DFT results

Bi4MgTe7 in P-3m1 was studied in r2SCAN+rVV10, where its frequency of the highest phonon mode equals 234 cm⁻¹, its highest Γ-point LO phonon wavenumber equals 234 cm⁻¹, its first moment of the normalized phonon density of states equals 91 cm⁻¹, its Debye temperature θ_D from the average phonon frequency equals 174 K, its width of the largest phonon bandgap equals 7 cm⁻¹ and its zero-point energy (ZPE) equals 16.9 meV atom⁻¹.